NiInSn (R3m); SevenNet-0 (machine-learned potential); heat of formation: -0.03 eV atom⁻¹
Nb3W (Immm); r2SCAN; theoretical density: 11.03 g/cc; average nearest-neighbor distance: 2.794 Å; a-axis length: 3.252 Å; lattice parameter b: 4.595 Å; c lattice constant: 9.318 Å; average nearest-neighbor distance at the 14-coordinate Nb site: 3.017 Å